r2SCAN+rVV10 predicts that Ta2PtSe2 (space group #139) has a net magnetic moment μ of 0.00 Bohr magnetons per atom.

r2SCAN+rVV10 predicts that KBa2Ag3Te6 (space group Immm) has a net magnetic moment μ of 0.00 Bohr magnetons per atom.